Calculated properties

Compound  Symmetry  Case  Method  Remark  Result
reaction Ru(CH3)Cp(CO)2* → Ru(CH3)Cp(CO)* + CO* on Ru(0001) precovered with 10.1 H per nm²  -  1.59 nm² cell  RPBE//rev-vdW-DF2  the search may have missed a lower arrangement of the layer  activation barrier from the adsorbed reactant 0.12 eV; energy of the transition state relative to the gas-phase reactant 0.08 eV; energy of the transition state less that on the clean surface, both relative to the gas 0.51 eV
protolytic cleavage of a ligand from RuCl4 by (CH3)3CNH2 yielding Ru((CH3)3CNH)Cl3 and HCl in the gas phase  -  -  transition-state theory with Eckart tunneling on ωB97M-V//ωB97X-D3(BJ)  this method missed its lab check on rates; a ground state's spin is unsure  log10 of the rate constant in cm³ molecule⁻¹ s⁻¹ (100 °C, high-pressure limit) -18.9; log10 of the rate constant in cm³ molecule⁻¹ s⁻¹ (200 °C, high-pressure limit) -18.1; log10 of the rate constant in cm³ molecule⁻¹ s⁻¹ (300 °C, high-pressure limit) -17.5; log10 of the rate constant in cm³ molecule⁻¹ s⁻¹ (400 °C, high-pressure limit) -17.1
Hf adatom on a free-standing 1T-TiS2 monolayer containing a single top-layer S vacancy  -  -  HSE06+rVV10 on r2SCAN+rVV10 geometries  the same calculation in r2SCAN+rVV10 missed its lab check; the atom pulls one of the sheet's from its place  binding energy (at its deepest site, against the free atom, positive if bound) 6.41 eV; energy relative to the free atom (at the transition state for passing through) -5.33 eV; energy relative to an adatom on the pristine sheet (at its deepest site) -0.24 eV; energy relative to an adatom on the pristine sheet (at the transition state for passing through) 0.84 eV
surface reaction Al(Me-amd)Cl2(ads) → Al(Me-amd)Cl(ads) + Cl(ads) on RuAl(110) with Al/Ru termination  -  Me-amd: N,N'-dimethylacetamidinate  rev-vdW-DF2  this method missed its lab check  activation barrier from the adsorbed reactant 0.09 eV; energy of the transition state relative to the gas-phase reactant -2.09 eV
alpha-Al2O3  -  Zn_Al-C_Al, charge +1, C1 symmetry  HSE06 at r2SCAN's lattice  -  mean distance from C to 3 O neighbours (for the defect's C) 1.290 Å
Pb  Fm-3m  cleavage on the (110) plane, cut between atomic planes 1.77 Å apart  r2SCAN  -  rigid separation energy (at a rigid opening of 1.4 Å) 0.483 J/m²; rigid separation energy (at a rigid opening of 1.9 Å) 0.632 J/m²; rigid separation energy (at a rigid opening of 2.6 Å) 0.764 J/m²; rigid separation energy (at a rigid opening of 3.6 Å) 0.848 J/m²; rigid separation energy (rigidly separated, far apart) 0.883 J/m²
cubic SeZn  -  N_Se defect, charge -1, no free-carrier scattering, 1e20 defects/cm³  PBEsol (partly with r2SCAN force constants) + T-matrix and Boltzmann transport  the same calculation in r2SCAN missed its lab check on dopants that give free carriers; the defect's scattering is probably a little low  lattice thermal conductivity at 300 K (with only the defect's force-constant change) 15.4 W/(m K)
amorphous In-Ga oxide (In:Ga = 2:1)  -  O atom (bonded to 3 In and 1 Ga; 3.54 Å from the defect) at an O vacancy (charge +2; the missing O was bonded to 2 In and 2 Ga; nearest metals Ga at 2.3 Å, Ga at 2.3 Å, In at 2.4 Å, In at 2.4 Å and In at 3.6 Å)  r2SCAN  such values missed their lab check; a learned potential made the glass  quadrupole coupling C_Q of ¹⁷O 2.41 MHz; field-gradient asymmetry η 0.60
amorphous In-Zn oxide (In:Zn = 2:1)  -  O atom (neighbours Zn at 1.92 Å (which has 3 O), Zn at 1.98 Å (4 O), In at 2.11 Å (5 O), In at 2.57 Å (5 O); 2.47 Å from the defect) at interstitial H (charge -1; as H on metal; nearest metals In at 1.7 Å, Zn at 1.8 Å, In at 2.1 Å, In at 3.3 Å and In at 3.4 Å)  r2SCAN ΔSCF  not checked against measurements; a learned potential made the glass; usually not the lowest form at this charge; without the cell's charged background, about 0.2 eV higher per unit of positive charge  core-level O 1s binding-energy shift (relative to its element's mean in the defect-free film) -0.20 eV
otherwise clean GaAs(111)A 2×2 surface  -  reaction AsH2C(CH3)3(g) + CH3* → AsHC(CH3)3* + CH4(g) (exchange with a surface group; the molecule's H atom bonds to the surface group's C atom, and the rest of the molecule stays on the surface) at a surface Ga atom, a neighbouring As bears H, 1.66 nm² cell  r2SCAN+rVV10  not checked against measurements  adsorption energy before reaction (negative if bound) -0.91 eV; reaction energy (from the separated reactants to the separated products) -1.03 eV; reaction energy (from the separated reactants to the adsorbed products, before desorption) -1.21 eV; desorption energy of the gaseous product 0.18 eV
3C-CSi  #216  Zn_Si defect, 3C polytype, charge 0, spin 1, about C3v symmetry, nucleus: C with 3 Si at 1.85 to 1.87 Å and 1 Zn at 2.09 Å, with the most spin, mean of 3 alike  r2SCAN on HSE06 geometries  -  net spin on the atom (in its Voronoi cell) 0.364 electrons
tetragonal O4SiZr  #141  V_O-Y_Zr, charge 0, spin 1/2, about Cs symmetry, nucleus: Zr with 8 O at 2.11 to 2.28 Å, 3.66 Å from the atom with the most spin  HSE06  this charge is never the stable one; the isotropic part is numerically unsure by about 3 MHz; the isotropic part lacks core polarization  principal ⁹¹Zr hyperfine value (smallest in size) -13.5 MHz; principal ⁹¹Zr hyperfine value (middle in size) -13.7 MHz; principal ⁹¹Zr hyperfine value (largest in size) -20.5 MHz
Ag-substituted polar orthorhombic HfO2 with Ag on 6.25% of cation sites and 4.69% of the O sites vacant to compensate it  -  stress-free, one quasi-random Hf30Ag2O61 cell, single domain, axis 1 the long one and 3 along the polarization as counted from fluorite  PBEsol  not checked against measurements  piezoelectric constant e33 -0.76 C/m²; piezoelectric constant e31 -0.23 C/m²; piezoelectric constant e32 -1.22 C/m²; piezoelectric constant e15 0.21 C/m²; piezoelectric constant e24 0.80 C/m²
clean h-La2O3(0001) surface  -  ordered monolayer of the amine C12H27N (R-NH2 → RNH2*, R = dodecyl), 4.99 molecules per nm², 2 per cell  optB88-vdW on rev-vdW-DF2 geometries  not checked against measurements  reaction energy per molecule (from the uncoated surface and the gas, negative if favourable) -1.73 eV
ferroelectric Bi2O9SrTa2  -  La_Bi defect  r2SCAN with HSE06 band edges  less sure for a partly filled d or f shell; the carriers may be the host's own; a charge may not be stable; the host's gap is unsure  transition level above valence band (+4/+2) 0.88 eV; transition level below conduction band (+4/+2) 2.88 eV; transition level above valence band (+2/0) 0.90 eV; transition level below conduction band (+2/0) 2.87 eV
SiO2(0001) (α-quartz, 9.7 F per nm²) after adsorbing 2.8 HF per nm²  -  removal of one surface atom as H2O(g), 1.44 nm² cell  HSE06//r2SCAN+rVV10  not checked against measurements; a rebuilt layer, which a real surface needn't reach; an upper bound  removal energy (at the easiest site found, with any ligands taken from the surface) 0.55 eV